Calculated properties

wurtzite GaN in P6₃mc, defect pair of a Ga vacancy defect and a Ge-on-Ga substitution (Vac_Ga–Ge_Ga), charge 0, spin 1, about C1 symmetry, nucleus: Ga with 4 N at 1.92 to 1.95 Å, 1.92 Å from the atom with the most spin, the lower in isotropic coupling's size of 2 such; PBEsol on HSE06 geometries; ⁶⁹Ga quadrupolar coupling constant CQ 10.9 MHz; atomic spin population (Voronoi partitioning) -0.002 electrons
monoclinic Ga₂O₃, Cr-on-Ga substitution (Cr_Ga), charge 0, spin 3/2, on the Ga site with 6 O at a mean 2.00 Å, about Cs symmetry, nucleus: Ga with 4 O at 1.83 to 1.87 Å, 3.41 Å from the atom with the most spin, mean of 2 alike; r2SCAN on HSE06 geometries; ⁶⁹Ga quadrupolar coupling constant CQ 14.9 MHz; atomic spin population (Voronoi partitioning) 0.002 electrons